Compound & Case & Functional & Remark & Result \\
\hline
a-HfO$_2$, initially bare, after adding HF at 0.8 nm⁻² & recoil ejection of F from the surface, kick along the outward normal to the F atom, which has 1 F-Hf bond to the surface and lies 0.21 Å below the highest atom, 1.19 nm² cell at 0 K, one trajectory after a recoil of 7.94 eV & r2SCAN molecular dynamics & the fragment may still share charge with the slab where its flight was stopped; a learned potential made the glass & normal kinetic energy of the F atom at 6.2 fs 6.53 eV; normal kinetic energy of the F atom at 13.25 fs 4.86 eV; normal kinetic energy of the F atom at 19.95 fs 3.85 eV; normal kinetic energy of the F atom at 28.84 fs 3.03 eV; normal kinetic energy of the F atom at 37.84 fs 2.52 eV; normal kinetic energy of the F atom at 48.34 fs 2.20 eV \\
initially bare diamond(100), with symmetric dimers (2×1), then modified (added F: 4.0 per nm²) & recoil ejection of F from the surface, kick along the outward normal to the F atom, which has 1 F-C bond to the surface and is outermost, 1.01 nm² cell at 0 K, one trajectory after a recoil of 5.59 eV & r2SCAN molecular dynamics & - & normal kinetic energy of the F atom at 7.6 fs 3.80 eV; normal kinetic energy of the F atom at 17.61 fs 1.85 eV; normal kinetic energy of the F atom at 31.84 fs 0.93 eV; normal kinetic energy of the F atom at 50.04 fs 0.62 eV \\
rearranged form of amorphous InGaZnO4 with OH, then modified (added HF: 5.2 per nm²) & recoil ejection of F from the surface, kick along the outward normal to the F atom, which has 1 F-Zn bond to the surface and lies 0.69 Å below the highest atom, 1.16 nm² cell at 0 K, one trajectory after a recoil of 6.383 eV & r2SCAN molecular dynamics & the fragment may still share charge with the slab where its flight was stopped; a learned potential made the glass & normal kinetic energy of the F atom at 56.75 fs 2.04 eV; normal kinetic energy of the F atom at 67.25 fs 1.76 eV; normal kinetic energy of the F atom at 79.25 fs 1.57 eV \\